First-principles data

At the r2SCAN with semicore states level, an In atom (bonded to 5 O at 2.01 to 2.51 Å) in low-density non-crystalline InGaZnO$_4$ (mass density 5.24 g/cm³) (sample 6, generated by quenching, no defect introduced) (remark: such values missed their lab check, which had only other elements; a learned potential made the glass) shows a quadrupole coupling C_Q of ¹¹⁵In of 298 MHz.
According to r2SCAN-D4//PBE0-D3(BJ), the gas-phase reaction Al(N(CH3)2)2(MeCp) → Al(MeCp) + CH3N(CH3)N(CH3)CH3 (remark: not checked against measurements) has a reaction enthalpy at 298 K of 280.0 kJ/mol.
According to ωB97X-D3(BJ), gaseous In(iPr)3⁺ (doublet, cation of: triisopropylindium) has a zero-point energy of 7.589 eV.
At the r2SCAN+rVV10 level, one CO molecule in borophosphosilicate glass (BPSG) with 3 B and 2 P atoms per 14 Si atoms (Si$_{28}$B$_6$P$_4$O$_{75}$ cell) (at one cell's bottleneck, in a ring of 5 Si, 1 B, 1 P and 7 O atoms, centred 2.26 Å from the nearest atom of the undisturbed glass, closest contact C to B 2.58 Å) (remark: not checked against measurements; the glass is a bond-switching model) shows a barrier to permeation (highest point of the easiest path through the glass, relative to the free gas) of 0.61 eV, a barrier to diffusion (highest point of the easiest path through the glass, relative to the lowest site) of 0.89 eV and a zero-point correction to the barrier to permeation of 0.05 eV.